Computed values

ScGe2 (Cmcm)
functional: DFT-r2SCAN
volume: 18.4 Å³/atom

orthorhombic BiAsS3 (Pnma, No. 62)
functional: DFT-r2SCAN
volume: 24.7 Å³/atom

HfNbB2 (Amm2)
functional: r2SCAN+rVV10
volume: 12.1 Å³/atom

orthorhombic Y4O4S3 (Amm2, No. 38)
functional: DFT-r2SCAN
volume: 16.9 Å³/atom

tetragonal LiCd2GaS4 (I-42m, No. 121)
functional: r2SCAN+rVV10
volume: 22.4 Å³/atom

trigonal AuSb4Te7 (P-3m1, No. 164)
functional: r2SCAN+rVV10
volume: 31.0 Å³/atom

hexagonal Nd3Dy (P63/mmc, No. 194)
functional: r2SCAN+rVV10
volume: 34.6 Å³/atom

orthorhombic RbPt5Ge2 (Immm, No. 71)
functional: DFT-r2SCAN
volume: 18.2 Å³/atom

BiScSe (P4/nmm)
functional: r2SCAN+rVV10
volume: 25.2 Å³/atom

SrMg2Ga2N4 (Cm)
functional: DFT-r2SCAN
volume: 12.8 Å³/atom

trigonal Cu2InSe2S (P-3m1, No. 164)
functional: DFT-HSE06
volume: 22.6 Å³/atom

hexagonal Nb8Mo8Al4C12O (P63/mmc, No. 194), NSP calculation
functional: DFT-r2SCAN
volume: 12.2 Å³/atom